{"formula": "ilmenite cadmium titanate", "xc": "Meep, on r2SCAN with the gap of HSE06", "efficiency of a flat lens's zone at 633 nm [%]": 40}
{"formula": "orthorhombic strontium cerate", "xc": "HSEsol", "net magnetic moment [μB per atom]": 0.00}
{"formula": "filled β-Mn-type Mo3NPd2", "xc": "DFT (r2SCAN)", "density [g/cm³]": 10.76, "energy above competing phases [meV/atom]": -17, "cohesive energy [eV/atom]": 5.22, "states at Fermi level [per eV per atom]": 0.27}
{"formula": "Ni3Sn-type InTi3", "xc": "Meep, on r2SCAN", "contrast of the mask's dense lines [%]": 95.1, "mask's difference in best focus between two pitches [nm]": 6.1}
{"formula": "CuNdTe2", "sg": "P21/c, monoclinic", "xc": "DFT (r2SCAN)", "formation energy [eV per atom]": -1.09}
{"formula": "OZn2Zr4(20-1) surface", "sg": "C2/m, monoclinic", "xc": "DFT (PBEsol)", "surface energy [J/m²]": 1.67}
{"formula": "orthorhombic nickel germanide", "sg": "Pnma, orthorhombic", "xc": "DFT (r2SCAN)", "shear modulus [GPa]": 71, "Young's modulus [GPa]": 184}
{"formula": "Mg2HgZnSe4", "sg": "I-42m", "xc": "DD-RSH-CAM with spin-orbit coupling", "computed excess of the least direct gap over the band gap by DD-RSH-CAM [eV]": 0.00}